Simulation summary

With HSE06@PBE, we obtain for In2AlGaO6 (space group R3) (2 + 2 superlattice) a computed E<sub>g</sub> of 3.44 eV.
Calculations on a 2D form of ordered In<sub>0.5</sub>Ga<sub>0.5</sub>S with LDA (remark: doubtful) yield an E<sub>vac</sub> − E<sub>VBM</sub> of 6.28 eV.
With PBE, we obtain for InSn (space group P4/mmm, tetragonal) (3 + 3 superlattice) a DOS within ~0.4 eV of E<sub>F</sub> of 0.558 states/eV per atom, an unscreened plasma energy averaged over polarisation directions of 8.491 eV, an in-plane Drude plasma frequency of 8.713 eV, a c-axis Drude plasma frequency of 8.028 eV, a direction-averaged resistivity scaling figure of merit (ρ<sub>0λ</sub>) of 8.461 10⁻¹⁶ Ω m² and an ab-plane ρ × λ of 7.808 10⁻¹⁶ Ω m².
Calculations on ordered HfSTe<sub>0.5</sub>Se<sub>0.5</sub> (space group Cm, monoclinic) (1 + 1 superlattice) with r2SCAN+D3(BJ) yield a ΔE<sub>f</sub> of -1.57 eV per atom.
With r2SCAN+rVV10, we obtain for VSnSe<sub>2</sub>S<sub>2</sub> (space group P3m1, trigonal) (2 + 2 superlattice) a computed E<sub>g</sub> of 0.00 eV.
With PBEsol, we obtain for Zr<sub>2</sub>CN (space group P-3m1, trigonal) (3 + 3 superlattice) a mean atomic volume of 12.3 Å³ per atom.
Calculations on CoCu (space group P4/mmm, tetragonal) (1 + 1 superlattice) with PBEsol (remark: doubtful: it includes the strain energy of another functional's geometry) yield a ΔE<sub>f</sub> of 0.21 eV per atom.
With PET-OMat-S (machine-learned potential), we obtain for CaLaPbSn<sub>5</sub> (space group Pmm2, orthorhombic) (1 + 1 superlattice) a Debye temperature from elastic constants of 178.8 K.
Calculations on a 2D form of BiSbSeTe<sub>2</sub> (two layers, parallel, Te over Te) with PBEsol+D3 (remark: doubtful) yield an electron affinity (EA) of 4.24 eV.
Calculations on a sheet of InS (two layers, turned 180°, S over a hollow) with HSE03 yield an E<sub>vac</sub> − E<sub>VBM</sub> of 6.44 eV.
With PBE, we obtain for ordered Mo<sub>0.5</sub>W<sub>0.5</sub>O<sub>3</sub> (space group Fm-3m, cubic) (1 + 1 superlattice) a volumetric mass density of 5.568 g/cm^3, a mean nearest-neighbor separation of 1.910 Å, a cell length a of 7.653 Å, an average distance between W and its 6 nearest neighbours of 1.918 Å and an average distance between Mo and its 6 nearest neighbours of 1.909 Å.
With HSEsol, we obtain for a 2D form of ordered In<sub>0.5</sub>Ga<sub>0.5</sub>Se<sub>0.5</sub>Te<sub>0.5</sub> (two layers, turned 180°, Te over a hollow) (remark: doubtful) an electron affinity (EA) of 4.46 eV.
Calculations on EuSrAu<sub>2</sub>As<sub>2</sub> (space group P-3m1, trigonal) with PET-OMat-S (machine-learned potential) yield a B<sub>0</sub> of 57 GPa.
With SevenNet-0 (machine-learned potential), we obtain for BaPbHf<sub>2</sub>O<sub>6</sub> (space group P4/mmm, tetragonal) an elastic stiffness coefficient c<sub>44</sub> of 74.09 GPa, a maximum zone-centre vibrational frequency of the computational cell of 730.2 cm-1, a Poisson's ratio (Voigt–Reuss–Hill average) of 0.276, a v<sub>L</sub> (polycrystal) of 5.566 km/s, a transverse elastic wave velocity in the polycrystal of 3.098 km/s and a Debye temperature from elastic constants of 420.2 K.
With PBE+D3, we obtain for InGa<sub>2</sub>PSb<sub>2</sub> (space group P3m1, trigonal) a mean atomic volume of 28.6 Å³ per atom.
With PBEsol, we obtain for ordered Cd<sub>0.25</sub>Hg<sub>0.25</sub>Zn<sub>0.5</sub>S<sub>0.5</sub>Se<sub>0.5</sub> (space group P3m1, trigonal) (1 + 1 superlattice) an elastic stiffness coefficient c<sub>33</sub> of 114.0 GPa, an elastic stiffness coefficient c<sub>44</sub> of 17.61 GPa, a Poisson's ratio (Voigt–Reuss–Hill average) of 0.348, a v<sub>L</sub> (polycrystal) of 3.938 km/s, a transverse elastic wave velocity in the polycrystal of 1.901 km/s and a Debye temperature from elastic constants of 221.3 K.